Calculated properties

At the GGA-PBEsol level, BeTlCl₃ (#12) shows a bulk modulus B0 of 13 GPa. According to r²SCAN, Cs at the Ba position (9-fold site) in Ba₃MnSb₂O₆ (#147) (1-in-9 replacement) has a density of states N(E) averaged over approximately EF ± 0.4 eV of 0.189 states/eV per atom, a spin polarisation of the electronic states near the Fermi level of 14.36 %, a total magnetic moment per cell of 12.63 μB and a largest on-site spin moment of 4.280 μB. According to DFT-LDA, the neutral Cl self-interstitial in ZrSHCl (#160) (28-site supercell) (remark: doubtful) has a total magnetic moment per cell of 0.000 μB and a largest on-site spin moment of 0.000 μB. At the GGA-PBEsol level, CoPt3Ni2 (Cmmm) shows a bulk modulus B0 of 253 GPa. At the r2SCAN-L level, Sc at the Ti position in ZrTiPd (#107) (1-in-9 replacement) (remark: doubtful: it includes the strain energy of another functional's geometry) shows a substitution energy of -0.12 eV. At the HSEsol level, the (100) surface of LiSrBi (Pnma) (4.0 Å film) (remark: doubtful: the cells may differ in a second way, such as a distortion that only some of them made, so their differences needn't come from the stated change) shows a calculated band gap of 1.27 eV. According to HISS, ScTi2PtN (I4/mcm) has a density of states N(E) averaged over approximately EF ± 0.2 eV of 0.185 states/eV per atom. At the DFT-LDA level, a neutral vacant Mg site (site 2 of 3) in Mg₃Cd₅S₈ (#160) (48-site supercell) (remark: doubtful: the moment doesn't fit the electron count, so bands are partly filled on this k-mesh) shows a total magnetic moment per cell of 1.607 μB and a largest on-site spin moment of 0.228 μB. At the revPBE0 level, Sb at the Mg position in MgLaCuP₂ (#156) (1-in-6 replacement) (remark: doubtful) shows a total magnetic moment per cell of 0.500 μB and a largest on-site spin moment of 0.036 μB. At the GGA-PBEsol level, the (100) surface of AuSn4Sb2 (C2/m) (17.8 Å film) shows an E_surf of 0.51 J/m2. At the r²SCAN level, a neutral Se interstitial in Zn6S4SeTe (Cm) (36-atom cell, from the pure elements) shows a defect formation enthalpy ΔHf of 2.38 eV. At the GGA-PBEsol level, Fe at the Co position (site 1 of 4) in Sc₃Co₈Sn (#156) (1-in-24 replacement) shows a density of states N(E) averaged over approximately EF ± 0.4 eV of 1.199 states/eV per atom, a spin polarisation of the electronic states near the Fermi level of -34.75 %, a total magnetic moment per cell of 20.66 μB and a largest on-site spin moment of 1.925 μB.